[r2SCAN ΔSCF on r2SCAN+rVV10 geometries] hydroxylated wurtzite ZnO(0001), with 5.6 bridging OH per nm², surface O atom (bonded to Zn, and to Cl of the adsorbate; 0.7 Å above the adsorbate-free surface's top heavy atom) beside reacted ClF3 (split into ClF2 (on O and Zn) and F (on Zn)), coverage 0.92 per nm² (remark: its lab check passed, but had no case like this; the slab has an unscreened polarization field; other products may be lower; less sure, as electrons probably drifted into a level that the hole pulls down): final-state (screening) part of the O 1s shift (relative to the substrate's own line) = 0.78 eV